Simulation summary

| Formula | Space group | Case | Method | Remark | Quadrupole coupling eQVzz/h of ⁷³Ge [MHz] | Net spin on the atom (in its Voronoi cell) [electrons] |
|---|---|---|---|---|---|---|
| α-quartz GeO2 | P3_121 | F-F pair (F_O–F_O), charge -1, spin 1/2, about C1 symmetry, nucleus: Ge with 3 O at 1.81 to 1.82 Å and 1 Ge at 2.67 Å, 2.67 Å from the atom with the most spin | r²SCAN on HSE06 geometries | this charge is never the stable one | 44.8 | 0.283 |